Calculations on CaTe in Fm-3m, #225 (constrained to the PbTe lattice) with HSE06 yield a calculated smallest direct gap of 3.394 eV.

In the lab, BiFeO3 (R3c) at ambient pressure shows an ordered moment of 3.8 μB (for Fe, approximate). With HSE06, we obtain for rhombohedral BiFeO3 in R3c (at 7.5 GPa) a calculated smallest direct gap of 3.423 eV and a largest spin moment on one atom of 3.880 μB.

Calculations on GaAl2AsSb2 in P3m1, #156 ((0001)-plane biaxial strain: -1.5%) with GW (G0W0 from PBE) yield a calculated smallest direct gap of 0.770 eV.

With HSE06@PBE, we obtain for HfSi3O8 in C2/m, #12 (constrained to the GeSi3O8 lattice) a calculated smallest direct gap of 5.669 eV.